DFT results

[HSE06 on r2SCAN geometries] amorphous InGaZnO4, O atom (bonded to 1 In, 1 Ga and 1 Zn; 3.09 Å from the defect) at an O vacancy holding one H (charge +1; as H on metal; the missing O was bonded to 2 In and 2 Zn; nearest metals Zn at 1.9 Å, In at 2.0 Å, In at 2.4 Å, Zn at 2.5 Å and Zn at 3.8 Å) (remark: such values missed their lab check; a learned potential made the glass): ¹⁷O quadrupole coupling constant (C_Q) = 5.46 MHz